Calculated properties

BaCd2S3 (Immm) | r2SCAN meta-GGA | lowest ω_opt(Γ) (< 0 if imaginary) -127.5 cm^-1 | mean high-frequency relative permittivity 6.645 | isotropically averaged refractive index n(λ → ∞) 2.578
lutetium platinum oxide Lu2PtO2 (#139) | DFT (PBEsol) | lowest ω_opt(Γ) (< 0 if imaginary) 42.62 cm^-1
SrCd2O3 (Immm), on the lattice of SrZn2O3 | r2SCAN meta-GGA | lowest ω_opt(Γ) (< 0 if imaginary) -210.5 cm^-1 | mean high-frequency relative permittivity 4.621 | isotropically averaged refractive index n(λ → ∞) 2.150
barium palladium oxide BaPdO3 (#12) | MACE-MPA-0 (machine-learned potential) | lowest ω_opt(Γ) (< 0 if imaginary) 46.34 cm^-1
intermetallic Mg3RhGa2 (#71), -2% uniaxial deformation along [100] | HSE06 hybrid DFT (remark: doubtful: it relaxed to a cell whose proportions differ from the given one's by over 8%) | lowest ω_opt(Γ) (< 0 if imaginary) 76.38 cm^-1
AlGa2BSb4 (#111) | PET-OMat-S (machine-learned potential) | lowest ω_opt(Γ) (< 0 if imaginary) 54.17 cm^-1
α′-InAg3 (#221), applied [110]–[001] shear of +5.4% | DFT-LDA | lowest ω_opt(Γ) (< 0 if imaginary) 95.05 cm^-1
Rb2CsPF6 (#146) | DFT (PBEsol) | lowest ω_opt(Γ) (< 0 if imaginary) 54.74 cm^-1 | mean high-frequency relative permittivity 2.314 | isotropically averaged refractive index n(λ → ∞) 1.521 | refractive index difference ne − no -0.041